When K7Mn2O6Rb (C2/m) is calculated with PBE+U, the volume is 23.3 Å³/atom.
We ran DFT-LDA on FeSi-type ruthenium monosilicide (biaxially strained by +0.75% in the (001) plane) and found that its volume is 12.9 Å³/atom.